According to DFT (PBEsol), the B20 PtAl(001) surface in P2_13 (9.8 Å film) has a vacuum work function of 4.60 eV.